According to GGA-PBEsol, cubic zinc monosulfide ((001) plane strained biaxially by +1%) has an energy relative to the unstrained cell of 0.979 meV/atom and a mean in-plane stress, positive in tension of 0.905 GPa.

At the GFN1-xTB (tight binding) level, zinc-blende GaAs in F-43m (+3% uniaxial strain along [001], other dimensions held) shows an energy relative to the unstrained cell of 5.508 meV/atom and a uniaxial stress, positive in tension of 2.412 GPa.